[PBEsol] Yb4Sb2O [I4/mmm, #139]: me* = 0.12 m₀
[LDA] CdSiP2 chalcopyrite, (001) biaxial strain, ε∥ = +1.5%, ε⊥ = 0: me* = 0.35 m₀